Relaxed structures from a DFT study of these cases:
- a 2-atom Mn cluster on bare TaC(100)
- a single Mn adatom on bare TaC(100)
- a 3-atom Mn cluster on bare TaC(100)
- a 4-atom Mn cluster on bare TaC(100)
- a 5-atom Mn cluster on bare TaC(100)
- a 6-atom Mn cluster on bare TaC(100)

They can include metastable forms and reference structures, such as a clean host or a free molecule. Learned potentials proposed many of the starting structures, and made any amorphous part.

A slab (C52Mn6Ta52, net moment 0.1 μB), relaxed in r2SCAN+rVV10 with the first 52 atoms held:
110
Lattice="11.3545 0 0 0 11.3545 0 0 0 25.2" pbc="T T F"
C 0 0 2
Ta 2.184 0.437 2
C 4.367 0.873 2
Ta 6.551 1.31 2
C 8.734 1.747 2
Ta 10.918 2.184 2
C 1.747 2.62 2
Ta 3.93 3.057 2
C 6.114 3.494 2
Ta 8.298 3.93 2
C 10.481 4.367 2
Ta 1.31 4.804 2
C 3.494 5.24 2
Ta 5.677 5.677 2
C 7.861 6.114 2
Ta 10.044 6.551 2
C 0.873 6.987 2
Ta 3.057 7.424 2
C 5.24 7.861 2
Ta 7.424 8.298 2
C 9.608 8.734 2
Ta 0.437 9.171 2
C 2.62 9.608 2
Ta 4.804 10.044 2
C 6.987 10.481 2
Ta 9.171 10.918 2
Ta 0 0 4.227
C 2.184 0.437 4.227
Ta 4.367 0.873 4.227
C 6.551 1.31 4.227
Ta 8.734 1.747 4.227
C 10.918 2.184 4.227
Ta 1.747 2.62 4.227
C 3.93 3.057 4.227
Ta 6.114 3.494 4.227
C 8.298 3.93 4.227
Ta 10.481 4.367 4.227
C 1.31 4.804 4.227
Ta 3.494 5.24 4.227
C 5.677 5.677 4.227
Ta 7.861 6.114 4.227
C 10.044 6.551 4.227
Ta 0.873 6.987 4.227
C 3.057 7.424 4.227
Ta 5.24 7.861 4.227
C 7.424 8.298 4.227
Ta 9.608 8.734 4.227
C 0.437 9.171 4.227
Ta 2.62 9.608 4.227
C 4.804 10.044 4.227
Ta 6.987 10.481 4.227
C 9.171 10.918 4.227
Ta 2.184 0.418 6.398
Ta 6.558 1.298 6.396
Ta 10.918 2.175 6.388
Ta 3.93 3.051 6.378
Ta 8.303 3.939 6.389
Ta 1.297 4.816 6.394
Ta 5.681 5.698 6.397
Ta 3.052 7.439 6.403
C 9.603 8.735 6.415
C 0.007 0.001 6.488
C 4.369 0.876 6.492
C 8.737 1.75 6.491
C 1.748 2.617 6.472
C 6.114 3.494 6.47
C 10.48 4.366 6.496
C 3.488 5.242 6.469
C 7.855 6.112 6.488
Ta 10.035 6.571 6.486
C 0.872 6.985 6.488
C 5.237 7.859 6.472
Ta 7.416 8.307 6.48
Ta 0.435 9.165 6.483
C 2.623 9.606 6.511
Ta 4.817 10.022 6.485
C 6.992 10.484 6.465
Ta 9.178 10.897 6.483
Ta 1.756 2.632 8.54
Ta 6.105 3.484 8.539
Ta 3.498 5.217 8.537
Ta 9.6 8.732 8.54
Ta 0.032 0.064 8.609
Ta 4.355 0.908 8.568
Ta 8.728 1.786 8.568
Ta 10.493 4.342 8.576
Ta 7.828 6.047 8.606
Ta 0.922 6.942 8.614
Ta 5.212 7.795 8.608
Ta 2.636 9.614 8.623
Ta 6.968 10.553 8.605
C 2.187 0.451 8.722
C 6.553 1.332 8.719
C 10.928 2.194 8.728
C 3.93 3.055 8.717
C 8.292 3.922 8.726
C 1.315 4.795 8.721
C 5.668 5.66 8.732
C 10.035 6.538 8.708
C 3.055 7.399 8.723
C 7.417 8.291 8.654
C 0.455 9.174 8.694
C 4.801 10.061 8.727
C 9.171 10.938 8.72
Mn 7.521 8.423 10.619
Mn 9.936 6.955 10.676
Mn 0.205 9.134 10.665
Mn 5.12 9.732 10.745
Mn 9.236 10.509 10.689
Mn 9.527 8.702 12.538

A slab (C52Mn6Ta52), relaxed in RPBE with the first 52 atoms held:
110
Lattice="11.3545 0 0 0 11.3545 0 0 0 25.2" pbc="T T F"
C 0 0 2
Ta 2.184 0.437 2
C 4.367 0.873 2
Ta 6.551 1.31 2
C 8.734 1.747 2
Ta 10.918 2.184 2
C 1.747 2.62 2
Ta 3.93 3.057 2
C 6.114 3.494 2
Ta 8.298 3.93 2
C 10.481 4.367 2
Ta 1.31 4.804 2
C 3.494 5.24 2
Ta 5.677 5.677 2
C 7.861 6.114 2
Ta 10.044 6.551 2
C 0.873 6.987 2
Ta 3.057 7.424 2
C 5.24 7.861 2
Ta 7.424 8.298 2
C 9.608 8.734 2
Ta 0.437 9.171 2
C 2.62 9.608 2
Ta 4.804 10.044 2
C 6.987 10.481 2
Ta 9.171 10.918 2
Ta 0 0 4.227
C 2.184 0.437 4.227
Ta 4.367 0.873 4.227
C 6.551 1.31 4.227
Ta 8.734 1.747 4.227
C 10.918 2.184 4.227
Ta 1.747 2.62 4.227
C 3.93 3.057 4.227
Ta 6.114 3.494 4.227
C 8.298 3.93 4.227
Ta 10.481 4.367 4.227
C 1.31 4.804 4.227
Ta 3.494 5.24 4.227
C 5.677 5.677 4.227
Ta 7.861 6.114 4.227
C 10.044 6.551 4.227
Ta 0.873 6.987 4.227
C 3.057 7.424 4.227
Ta 5.24 7.861 4.227
C 7.424 8.298 4.227
Ta 9.608 8.734 4.227
C 0.437 9.171 4.227
Ta 2.62 9.608 4.227
C 4.804 10.044 4.227
Ta 6.987 10.481 4.227
C 9.171 10.918 4.227
Ta 6.546 1.301 6.422
Ta 10.928 2.171 6.425
Ta 3.93 3.06 6.429
Ta 8.288 3.943 6.426
Ta 1.315 4.812 6.422
Ta 10.034 6.561 6.428
C 5.237 7.862 6.442
C 2.624 9.605 6.442
Ta 9.179 10.906 6.431
C 0.001 0.002 6.523
Ta 2.194 0.421 6.513
C 4.375 0.88 6.517
C 8.74 1.747 6.495
C 1.749 2.62 6.522
C 6.113 3.494 6.52
C 10.476 4.367 6.496
C 3.488 5.236 6.516
Ta 5.668 5.694 6.511
C 7.858 6.113 6.526
C 0.865 6.982 6.516
Ta 3.057 7.427 6.499
Ta 7.414 8.297 6.511
C 9.608 8.735 6.545
Ta 0.447 9.172 6.513
Ta 4.805 10.038 6.498
C 6.995 10.485 6.516
Ta 8.737 1.764 8.592
Ta 1.735 2.636 8.627
Ta 6.127 3.477 8.624
Ta 10.478 4.347 8.593
Ta 5.253 7.858 8.611
Ta 2.607 9.613 8.605
Ta 11.316 0.035 8.671
Ta 4.404 0.93 8.666
Ta 3.459 5.19 8.674
Ta 7.9 6.078 8.678
Ta 0.83 6.922 8.664
C 3.047 7.416 8.703
Ta 9.61 8.735 8.671
C 4.812 10.055 8.706
Ta 7.025 10.541 8.67
C 2.191 0.457 8.784
C 6.562 1.323 8.814
C 10.913 2.187 8.794
C 3.93 3.058 8.805
C 8.303 3.924 8.793
C 1.298 4.791 8.814
C 5.667 5.659 8.774
C 10.04 6.535 8.802
C 7.436 8.307 8.766
C 0.424 9.161 8.776
C 9.176 10.931 8.805
Mn 3.192 7.703 10.619
Mn 4.614 9.789 10.622
Mn 5.5 6.129 10.722
Mn 6.996 8.294 10.722
Mn 0.927 9.136 10.731
Mn 2.409 11.306 10.731

A slab (C52Mn6Ta52), relaxed in PBEsol with the first 52 atoms held:
110
Lattice="11.3545 0 0 0 11.3545 0 0 0 25.2" pbc="T T F"
C 0 0 2
Ta 2.184 0.437 2
C 4.367 0.873 2
Ta 6.551 1.31 2
C 8.734 1.747 2
Ta 10.918 2.184 2
C 1.747 2.62 2
Ta 3.93 3.057 2
C 6.114 3.494 2
Ta 8.298 3.93 2
C 10.481 4.367 2
Ta 1.31 4.804 2
C 3.494 5.24 2
Ta 5.677 5.677 2
C 7.861 6.114 2
Ta 10.044 6.551 2
C 0.873 6.987 2
Ta 3.057 7.424 2
C 5.24 7.861 2
Ta 7.424 8.298 2
C 9.608 8.734 2
Ta 0.437 9.171 2
C 2.62 9.608 2
Ta 4.804 10.044 2
C 6.987 10.481 2
Ta 9.171 10.918 2
Ta 0 0 4.227
C 2.184 0.437 4.227
Ta 4.367 0.873 4.227
C 6.551 1.31 4.227
Ta 8.734 1.747 4.227
C 10.918 2.184 4.227
Ta 1.747 2.62 4.227
C 3.93 3.057 4.227
Ta 6.114 3.494 4.227
C 8.298 3.93 4.227
Ta 10.481 4.367 4.227
C 1.31 4.804 4.227
Ta 3.494 5.24 4.227
C 5.677 5.677 4.227
Ta 7.861 6.114 4.227
C 10.044 6.551 4.227
Ta 0.873 6.987 4.227
C 3.057 7.424 4.227
Ta 5.24 7.861 4.227
C 7.424 8.298 4.227
Ta 9.608 8.734 4.227
C 0.437 9.171 4.227
Ta 2.62 9.608 4.227
C 4.804 10.044 4.227
Ta 6.987 10.481 4.227
C 9.171 10.918 4.227
Ta 6.548 1.303 6.387
Ta 10.927 2.17 6.388
Ta 3.93 3.057 6.389
Ta 8.288 3.944 6.388
Ta 1.313 4.811 6.387
Ta 10.033 6.56 6.391
Ta 3.054 7.424 6.434
C 5.239 7.861 6.383
C 2.621 9.608 6.381
Ta 4.807 10.044 6.434
Ta 9.182 10.908 6.391
C 0.003 0.002 6.48
Ta 2.193 0.424 6.463
C 4.376 0.883 6.469
C 8.741 1.747 6.453
C 1.748 2.621 6.47
C 6.113 3.493 6.47
C 10.474 4.367 6.453
C 3.485 5.231 6.469
Ta 5.668 5.69 6.463
C 7.857 6.112 6.48
C 0.862 6.981 6.469
Ta 7.417 8.297 6.465
C 9.607 8.734 6.491
Ta 0.444 9.171 6.465
C 6.999 10.488 6.469
Ta 8.737 1.765 8.518
Ta 1.735 2.641 8.541
Ta 6.126 3.473 8.54
Ta 10.478 4.349 8.519
Ta 5.248 7.854 8.503
Ta 2.611 9.614 8.501
Ta 11.316 0.034 8.591
Ta 4.406 0.935 8.578
Ta 3.455 5.179 8.578
Ta 7.899 6.081 8.59
Ta 0.827 6.92 8.577
C 3.047 7.414 8.607
Ta 9.607 8.734 8.575
C 4.814 10.053 8.606
Ta 7.035 10.55 8.576
C 2.198 0.453 8.72
C 6.561 1.323 8.722
C 10.916 2.185 8.703
C 3.93 3.057 8.715
C 8.3 3.929 8.703
C 1.299 4.792 8.722
C 5.663 5.66 8.721
C 10.036 6.539 8.719
C 7.431 8.314 8.718
C 0.428 9.155 8.716
C 9.179 10.93 8.719
Mn 3.3 7.811 10.407
Mn 4.553 9.664 10.407
Mn 2.444 11.184 10.549
Mn 5.413 6.284 10.554
Mn 6.784 8.33 10.551
Mn 1.073 9.147 10.551

A slab (C52Mn6Ta52, net moment 0.1 μB), relaxed in RPBE with the first 52 atoms held:
110
Lattice="11.3545 0 0 0 11.3545 0 0 0 25.2" pbc="T T F"
C 0 0 2
Ta 2.184 0.437 2
C 4.367 0.873 2
Ta 6.551 1.31 2
C 8.734 1.747 2
Ta 10.918 2.184 2
C 1.747 2.62 2
Ta 3.93 3.057 2
C 6.114 3.494 2
Ta 8.298 3.93 2
C 10.481 4.367 2
Ta 1.31 4.804 2
C 3.494 5.24 2
Ta 5.677 5.677 2
C 7.861 6.114 2
Ta 10.044 6.551 2
C 0.873 6.987 2
Ta 3.057 7.424 2
C 5.24 7.861 2
Ta 7.424 8.298 2
C 9.608 8.734 2
Ta 0.437 9.171 2
C 2.62 9.608 2
Ta 4.804 10.044 2
C 6.987 10.481 2
Ta 9.171 10.918 2
Ta 0 0 4.227
C 2.184 0.437 4.227
Ta 4.367 0.873 4.227
C 6.551 1.31 4.227
Ta 8.734 1.747 4.227
C 10.918 2.184 4.227
Ta 1.747 2.62 4.227
C 3.93 3.057 4.227
Ta 6.114 3.494 4.227
C 8.298 3.93 4.227
Ta 10.481 4.367 4.227
C 1.31 4.804 4.227
Ta 3.494 5.24 4.227
C 5.677 5.677 4.227
Ta 7.861 6.114 4.227
C 10.044 6.551 4.227
Ta 0.873 6.987 4.227
C 3.057 7.424 4.227
Ta 5.24 7.861 4.227
C 7.424 8.298 4.227
Ta 9.608 8.734 4.227
C 0.437 9.171 4.227
Ta 2.62 9.608 4.227
C 4.804 10.044 4.227
Ta 6.987 10.481 4.227
C 9.171 10.918 4.227
Ta 2.185 0.42 6.431
Ta 6.557 1.299 6.428
Ta 10.918 2.174 6.421
Ta 3.931 3.052 6.413
Ta 8.302 3.939 6.419
Ta 1.299 4.813 6.428
Ta 5.681 5.697 6.428
Ta 3.053 7.434 6.434
C 9.605 8.735 6.434
C 0.009 0.002 6.518
C 4.37 0.875 6.516
C 8.737 1.752 6.515
C 1.749 2.616 6.498
C 6.114 3.495 6.495
C 10.48 4.364 6.522
C 3.489 5.24 6.496
C 7.855 6.111 6.514
Ta 10.036 6.563 6.516
C 0.875 6.983 6.517
C 5.235 7.859 6.509
Ta 7.416 8.308 6.513
Ta 0.436 9.166 6.518
C 2.625 9.605 6.543
Ta 4.819 10.025 6.529
C 6.991 10.486 6.489
Ta 9.177 10.904 6.509
Ta 4.356 0.91 8.621
Ta 8.73 1.79 8.619
Ta 1.756 2.63 8.595
Ta 6.105 3.485 8.591
Ta 10.493 4.34 8.627
Ta 3.496 5.216 8.593
Ta 9.606 8.728 8.582
Ta 0.032 0.064 8.67
Ta 7.83 6.043 8.664
Ta 0.918 6.937 8.671
Ta 5.207 7.79 8.677
C 7.417 8.294 8.699
Ta 2.636 9.614 8.674
Ta 6.975 10.568 8.663
C 2.191 0.448 8.802
C 6.554 1.337 8.789
C 10.927 2.192 8.802
C 3.93 3.055 8.786
C 8.293 3.923 8.798
C 1.314 4.792 8.796
C 5.667 5.658 8.804
C 10.034 6.535 8.779
C 3.054 7.401 8.798
C 0.454 9.172 8.767
C 4.801 10.057 8.832
C 9.172 10.939 8.785
Mn 7.597 8.446 10.595
Mn 9.896 7.055 10.717
Mn 0.096 9.125 10.692
Mn 9.223 10.399 10.714
Mn 5.314 9.692 10.792
Mn 9.459 8.704 12.602

A slab (C52Mn6Ta52, net moment 0.3 μB), relaxed in PBEsol with the first 52 atoms held:
110
Lattice="11.3545 0 0 0 11.3545 0 0 0 25.2" pbc="T T F"
C 0 0 2
Ta 2.184 0.437 2
C 4.367 0.873 2
Ta 6.551 1.31 2
C 8.734 1.747 2
Ta 10.918 2.184 2
C 1.747 2.62 2
Ta 3.93 3.057 2
C 6.114 3.494 2
Ta 8.298 3.93 2
C 10.481 4.367 2
Ta 1.31 4.804 2
C 3.494 5.24 2
Ta 5.677 5.677 2
C 7.861 6.114 2
Ta 10.044 6.551 2
C 0.873 6.987 2
Ta 3.057 7.424 2
C 5.24 7.861 2
Ta 7.424 8.298 2
C 9.608 8.734 2
Ta 0.437 9.171 2
C 2.62 9.608 2
Ta 4.804 10.044 2
C 6.987 10.481 2
Ta 9.171 10.918 2
Ta 0 0 4.227
C 2.184 0.437 4.227
Ta 4.367 0.873 4.227
C 6.551 1.31 4.227
Ta 8.734 1.747 4.227
C 10.918 2.184 4.227
Ta 1.747 2.62 4.227
C 3.93 3.057 4.227
Ta 6.114 3.494 4.227
C 8.298 3.93 4.227
Ta 10.481 4.367 4.227
C 1.31 4.804 4.227
Ta 3.494 5.24 4.227
C 5.677 5.677 4.227
Ta 7.861 6.114 4.227
C 10.044 6.551 4.227
Ta 0.873 6.987 4.227
C 3.057 7.424 4.227
Ta 5.24 7.861 4.227
C 7.424 8.298 4.227
Ta 9.608 8.734 4.227
C 0.437 9.171 4.227
Ta 2.62 9.608 4.227
C 4.804 10.044 4.227
Ta 6.987 10.481 4.227
C 9.171 10.918 4.227
Ta 2.186 0.42 6.394
Ta 6.556 1.302 6.388
Ta 10.92 2.175 6.387
Ta 3.931 3.052 6.38
Ta 8.302 3.939 6.383
Ta 1.299 4.812 6.39
Ta 5.681 5.694 6.386
Ta 3.054 7.433 6.395
C 9.606 8.735 6.377
C 6.99 10.489 6.438
Ta 9.179 10.912 6.447
C 0.012 0.003 6.473
C 4.371 0.874 6.469
C 8.738 1.755 6.467
C 1.75 2.615 6.454
C 6.113 3.495 6.45
C 10.481 4.362 6.473
C 3.488 5.239 6.453
C 7.853 6.109 6.465
Ta 10.037 6.554 6.458
C 0.875 6.981 6.474
C 5.233 7.858 6.466
Ta 7.411 8.308 6.452
Ta 0.438 9.166 6.462
C 2.627 9.604 6.495
Ta 4.822 10.025 6.485
Ta 4.356 0.91 8.542
Ta 8.731 1.798 8.538
Ta 1.755 2.628 8.52
Ta 6.106 3.485 8.515
Ta 10.494 4.336 8.546
Ta 3.494 5.213 8.519
Ta 9.602 8.724 8.491
Ta 0.031 0.064 8.588
Ta 7.832 6.042 8.583
Ta 0.914 6.936 8.591
Ta 5.201 7.778 8.597
C 7.418 8.291 8.587
Ta 2.635 9.612 8.584
Ta 6.987 10.59 8.576
C 2.191 0.444 8.715
C 6.555 1.341 8.698
C 10.926 2.19 8.712
C 3.93 3.053 8.694
C 8.293 3.926 8.709
C 1.312 4.793 8.708
C 5.668 5.659 8.712
C 10.031 6.532 8.685
C 3.053 7.402 8.712
C 0.451 9.171 8.688
C 9.172 10.945 8.681
C 4.81 10.05 8.77
Mn 7.665 8.499 10.393
Mn 9.855 7.145 10.536
Mn 11.297 9.112 10.52
Mn 9.2 10.307 10.509
Mn 5.486 9.647 10.594
Mn 9.382 8.699 12.338
